DFT results

We ran r²SCAN on intermetallic Fe3Rh2 (I4/mmm) and found that its states at the Fermi level per eV per atom of its element (Fe 3d) is 0.86 and its states at the Fermi level per eV per atom of its element (Rh 4d) is 0.28.

When palladium copper antimonide (Pd2Cu2Sb) (R-3m) is calculated with r²SCAN, the states at the Fermi level per eV per atom of its element (Pd 4d) is 0.26, the states at the Fermi level per eV per atom of its element (Cu 3d) is 0.11, the states at the Fermi level per eV per atom of its element (Sb 5s) is 0.055 and the states at the Fermi level per eV per atom of its element (Sb 5p) is 0.52.

We ran r²SCAN on intermetallic Sr2NiRh3Ga4 (P-4m2) and found that its states at the Fermi level per eV per atom of its element (Sr 4d) is 0.30, its states at the Fermi level per eV per atom of its element (Ni 3d) is 0.27, its states at the Fermi level per eV per atom of its element (Rh 4d) is 0.38, its states at the Fermi level per eV per atom of its element (Ga 4s) is 0.057 and its states at the Fermi level per eV per atom of its element (Ga 4p) is 0.36.

We ran r²SCAN on MgBa2SbO6 (R-3m) and found that its states at the Fermi level per eV per atom of its element (Ba 5d) is 0.041, its states at the Fermi level per eV per atom of its element (Sb 5s) is 0.00, its states at the Fermi level per eV per atom of its element (Sb 5p) is 0.007 and its states at the Fermi level per eV per atom of its element (O 2p) is 0.71.

When intermetallic Sc2Zn16In (R3m) is calculated with r²SCAN, the states at the Fermi level per eV per atom of its element (Sc 3d) is 0.69, the states at the Fermi level per eV per atom of its element (Zn 3d) is 0.005, the states at the Fermi level per eV per atom of its element (In 5s) is 0.025 and the states at the Fermi level per eV per atom of its element (In 5p) is 0.20.

We ran r²SCAN on calcium scandium germanide (Ca2Sc3Ge4) (Pnma) and found that its states at the Fermi level per eV per atom of its element (Ca 3d) is 0.27, its states at the Fermi level per eV per atom of its element (Sc 3d) is 0.79, its states at the Fermi level per eV per atom of its element (Ge 4s) is 0.020 and its states at the Fermi level per eV per atom of its element (Ge 4p) is 0.24.

We ran r²SCAN+U on strontium manganese fluoride (SrMn4F12) (Im-3m) and found that its states at the Fermi level per eV per atom of its element (Sr 4d) is 0.002, its states at the Fermi level per eV per atom of its element (Mn 3d) is 0.45 and its states at the Fermi level per eV per atom of its element (F 2p) is 0.086.

When vanadium platinum germanide (V6PtGe) (Pm-3) is calculated with r²SCAN, the states at the Fermi level per eV per atom of its element (V 3d) is 1.24, the states at the Fermi level per eV per atom of its element (Pt 5d) is 0.38, the states at the Fermi level per eV per atom of its element (Ge 4s) is 0.024 and the states at the Fermi level per eV per atom of its element (Ge 4p) is 0.21.